compound & system & theory & remark & result \\
\hline
glassy SiO_x at x = 1.5 (Si$_{44}$O$_{66}$ structural model) & reaction Si-Si + NH3 → Si-NH2 + H-Si of one molecule with one Si-Si bond, lowest identified by screening such bonds & r2SCAN on r2SCAN+rVV10 geometries & barely checked against measurements; the glass is a bond-switching model; probably about 0.2 eV too low, to judge by coupled cluster on molecules & transition-state energy (relative to the free gas and the empty glass) 1.19 eV \\
bare Cu(111) & reaction [C6H5S]* + HfCl4 → Cl* + [C6H5S]HfCl3 at a full inhibitor layer of benzenethiol (bound by PhSH → C6H5S* + ½ H2; 5.4 per nm²), 1.48 nm² cell & r2SCAN+rVV10 & not checked against measurements; a higher saddle may lie on the way; an inhibitor lifts off the surface, over an unknown barrier; from a constrained structure, not a true saddle & transition-state energy (relative to the separated reactants) 0.93 eV; activation barrier (from the adsorbed state) 1.26 eV \\
non-crystalline SiO$_2$ with 4.1 surface OH groups per square nanometer & reaction Mo(cht)(CO)3 → Mo(cht)(CO)2* + CO (Mo(cht)(CO)3 = tricarbonyl(cycloheptatriene)molybdenum) at a full inhibitor layer of acetic acid (bound by AcOH + OH* → C2H3O2* + H2O; 3.4 per nm²), less one molecule per cell,, A = 1.45 nm² per cell & HSE06-D3(BJ)//r2SCAN+rVV10 & not checked against measurements; from a constrained structure, not a true saddle; one patch of a glass that a learned potential made; the slab has a lower form & transition-state energy (relative to the separated reactants) 1.49 eV; activation barrier (from the adsorbed state) 2.34 eV; shift of the transition-state energy by the inhibitor (inhibited less uninhibited surface, each at its best site) 0.92 eV \\
amorphous Si3N4 with 4.3 NH2 and 4.3 NH per nm² & reaction N-H* + HfCl4 → N-HfCl3* + HCl at a full inhibitor layer of 1,2,4-triazole (bound by triazole + NH2* → C2H2N3* + NH3; 3.4 per nm²), less one molecule per cell,, 1.16 nm² cell & ωB97M-V//r2SCAN+rVV10 & not checked against measurements; an unconfirmed saddle; its edge-sharing tetrahedra may be unusually reactive; one patch of a glass that a learned potential made; the slab has a lower form & transition-state energy (relative to the separated reactants) 0.15 eV; activation barrier (from the adsorbed state) 2.39 eV; shift of the transition-state energy by the inhibitor (inhibited less uninhibited surface, each at its best site) 1.48 eV \\